Computed values

Within r2SCAN, Pt12Ni3Mn (P4/mmm, tetragonal) is found to have a Ni–Pt nearest-neighbor distance of 2.71 Å, a minimum Pt–Pt interatomic distance of 2.72 Å and a Mn–Pt nearest-neighbor distance of 2.74 Å.
KLi2NpBr6 (R3) was studied in r²SCAN+rVV10, where its Li–Br nearest-neighbor distance equals 2.67 Å, its Np–Br nearest-neighbor distance equals 2.91 Å and its K–Br nearest-neighbor distance equals 3.14 Å.